First-principles data

formula & space group & system & functional & result \\
\hline
orthorhombic Ge3 Ir2 La3 & Cmcm & Ir-193 Moessbauer spectrometry & r2SCAN meta-GGA & iridium isomer shift referenced to metallic iridium 0.59 mm/s \\
orthorhombic Ag1 Ga4 Sr1 & Cmcm & - & r2SCAN meta-GGA & real part of the dielectric constant at a wavelength of 633 nm -19; imaginary part of the dielectric constant at a wavelength of 633 nm 26 \\